Simulation summary

According to HSE, Hf2Ti2CN3 (P-3m1, trigonal) has a lowest zone-center optical phonon frequency (negative if imaginary) of 112.3 cm-1.
At the HSE level, magnesium silver tin sulfide (MgAg2SnS4) (I-42m, tetragonal) shows a CBM effective mass of 0.22 m₀.
At the GGA-PBEsol level, barium tungsten oxide (Ba3W2O9) (R-3m, rhombohedral) (remark: without LO-TO splitting) shows a highest-frequency Γ mode without LO–TO splitting of 860 cm-1.
At the GW (G₀W₀@HSE06) level, Ge2PN3 (P2_1, monoclinic) shows a calculated E_gap of 1.51 eV.
According to RPA@r2SCAN, the Mg-Cu-Ga compound MgCu2Ga (P4/mmm, tetragonal) has a ΔHf of -0.11 eV atom⁻¹.
At the rVV10 level, V3ZrS5Te3 (P3m1) (on the lattice of Hf3ZrS5Te3) shows a net spin moment of 0.29 μ_B/atom.
At the MACE-MPA-0+D3(BJ) (machine-learned potential) level, Sb2O2S (P2_1/m, monoclinic) shows a cell volume per atom of 20.1 Å3/atom.
According to SevenNet-l3i5 (machine-learned potential), In4AlN5 (Imm2) (-1.2% uniaxial strain along [010]) has a lowest zone-center optical phonon frequency (negative if imaginary) of 75.35 cm-1.